Q: What does DFT-LDA give for a parallel bilayer of H-WTe2 on ZrS2 in AbC BcB stacking (sites lettered from the bottom, anions in capitals, strained to a common lattice) (remark: not checked against measurements; rough, as the gap is nearly or fully closed)?
A: The energy relative to AbC AbA stacking is 28.39 meV per unit cell, the interlayer gap Δz between the interfacial atomic planes is 3.086 angstrom, the electrostatic potential difference (vacuum above minus vacuum below) is 568.8 mV, the interlayer shear mode (SM) frequency for rigid layers is 14.8 cm-1 and the rigid-layer compressional mode frequency is 34.9 cm-1.

Task: estimate the DFT-LDA result for a parallel bilayer of H-WTe2 on SnS2 in AbC BcB stacking (sites lettered from the bottom, anions in capitals, strained to a common lattice) (remark: not checked against measurements; rough, as the gap is nearly or fully closed).
Answer: energy relative to AbC AbA stacking -17.53 meV per unit cell, interlayer gap Δz between the interfacial atomic planes 2.983 angstrom, electrostatic potential difference (vacuum above minus vacuum below) 280.4 mV, interlayer shear mode (SM) frequency for rigid layers 22.2 cm-1 and rigid-layer compressional mode frequency 32.4 cm-1